First-principles data

* trigonal tellurium, uniaxial strain ε = +1% along [1-100]: SevenNet-l3i5+D3(BJ) (machine-learned potential) lowest optical phonon frequency at Γ (imaginary shown as negative) 55.89 1/cm